Crystal, Symmetry, Theory, Result
trigonal CaMgNi2Ge2, No. 164, DFT (r2SCAN), nickel 3d occupation number per atom 9.0; occupied Ni 3d band center relative to the Fermi level -2.01 eV; germanium 4s occupation number per atom 1.6; occupied Ge 4s band center relative to the Fermi level -8.98 eV; germanium 4p occupation number per atom 3.6; occupied Ge 4p band center relative to the Fermi level -3.14 eV
MnFeIr4Ga2, P4/mmm, DFT (r2SCAN), manganese 3d occupation number per atom 5.5; occupied Mn 3d band center relative to the Fermi level -2.77 eV; iron 3d occupation number per atom 6.4; occupied Fe 3d band center relative to the Fermi level -4.19 eV; iridium 5d occupation number per atom 8.1; occupied Ir 5d band center relative to the Fermi level -3.25 eV
monoclinic Rb3Y2InO6, No. 12, DFT (r2SCAN), indium 5p occupation number per atom 0.8; band center ε_5p − E_VBM of occupied In states -2.18 eV; oxygen 2p occupation number per atom 5.1; band center ε_2p − E_VBM of occupied O states -1.04 eV
monoclinic Ag3GeP7, No. 11, DFT (r2SCAN), silver 4d occupation number per atom 9.8; band center ε_4d − E_VBM of occupied Ag states -4.82 eV; germanium 4s occupation number per atom 1.5; band center ε_4s − E_VBM of occupied Ge states -8.86 eV; germanium 4p occupation number per atom 2.6; band center ε_4p − E_VBM of occupied Ge states -4.27 eV
orthorhombic La2Rh2AuSi3, No. 38, DFT (r2SCAN), lanthanum 5d occupation number per atom 2.2; occupied La 5d band center relative to the Fermi level -2.76 eV; lanthanum 4f occupation number per atom 0.2; occupied La 4f band center relative to the Fermi level -2.18 eV; rhodium 4d occupation number per atom 8.3; occupied Rh 4d band center relative to the Fermi level -3.30 eV
orthorhombic C3H5N3O8, No. 36, r2SCAN+rVV10, carbon 2p occupation number per atom 2.8; band center ε_2p − E_VBM of occupied C states -4.62 eV; hydrogen 1s occupation number per atom 0.7; band center ε_1s − E_VBM of occupied H states -4.56 eV; oxygen 2p occupation number per atom 4.3; band center ε_2p − E_VBM of occupied O states -2.90 eV
tetragonal ZrRh5Al4, No. 123, DFT (r2SCAN), zirconium 4d occupation number per atom 2.9; occupied Zr 4d band center relative to the Fermi level -2.43 eV; rhodium 4d occupation number per atom 8.5; occupied Rh 4d band center relative to the Fermi level -3.15 eV; aluminum 3p occupation number per atom 2.1; occupied Al 3p band center relative to the Fermi level -4.43 eV
monoclinic Ce3CCl5, No. 15, r2SCAN+U, cerium 5d occupation number per atom 1.7; cerium 4f occupation number per atom 1.2; band center ε_4f − E_VBM of occupied Ce states -0.40 eV; carbon 2p occupation number per atom 3.1; band center ε_2p − E_VBM of occupied C states -1.12 eV; chlorine 3p occupation number per atom 5.4
tetragonal BaAuInSn2, No. 107, DFT (r2SCAN), indium 5p occupation number per atom 2.4; occupied In 5p band center relative to the Fermi level -3.09 eV; tin 5s occupation number per atom 1.6; occupied Sn 5s band center relative to the Fermi level -7.10 eV; tin 5p occupation number per atom 2.9; occupied Sn 5p band center relative to the Fermi level -2.88 eV
triclinic C6H6ClCuNO3, No. 2, r2SCAN+rVV10, nitrogen 2p occupation number per atom 3.6; band center ε_2p − E_VBM of occupied N states -5.46 eV; hydrogen 1s occupation number per atom 0.6; band center ε_1s − E_VBM of occupied H states -6.92 eV; copper 3d occupation number per atom 9.3; band center ε_3d − E_VBM of occupied Cu states -2.41 eV
tetragonal ScPd5Ag2, No. 139, DFT (r2SCAN), scandium 3d occupation number per atom 1.6; occupied Sc 3d band center relative to the Fermi level -2.63 eV; palladium 4d occupation number per atom 9.4; occupied Pd 4d band center relative to the Fermi level -2.45 eV; silver 4d occupation number per atom 9.8; occupied Ag 4d band center relative to the Fermi level -4.37 eV
tetragonal magnesium bismuthate (Bi2MgO6), No. 136, DFT (r2SCAN), bismuth 6s occupation number per atom 1.0; band center ε_6s − E_VBM of occupied Bi states -8.94 eV; bismuth 6p occupation number per atom 1.1; band center ε_6p − E_VBM of occupied Bi states -4.09 eV; oxygen 2p occupation number per atom 5.0; band center ε_2p − E_VBM of occupied O states -2.18 eV